First-principles data

- amorphous SiO₂ surface bearing 4.1 OH groups per nm², reaction [C4H10O2Si]H* + HfCp(NMe2)3 → [C4H10O2Si]Hf(C5H5)(NMe2)2* + HNMe2 (HfCp(NMe2)3 = (cyclopentadienyl)tris(dimethylamido)hafnium) at a full inhibitor layer of butyltrihydroxysilane (bound by Si(nBu)(OH)3 + H* → SiC4H11O2* + H2O; 2.8 per nm²), less one molecule per cell,, 1.45 nm² supercell, gas pressure 10 Pa: transition-state theory on r2SCAN+rVV10 (remark: not checked against measurements; one patch of a glass that a learned potential made; the slab has a lower form; with estimated vibrations) log10 of the net rate per site in s⁻¹, ignoring competing reactions (150 °C) 4.1, log10 of the net rate per site in s⁻¹, ignoring competing reactions (250 °C) 4.1, log10 of the net rate per site in s⁻¹, ignoring competing reactions (350 °C) 4.0